Computed values

With r2SCAN, we obtain for PdAu2Zn7 (P3m1) a width of the hyperbolic frequency range of 0.00 eV and an avg. Im ε_inter for λ from 800 to 2500 nm of 53.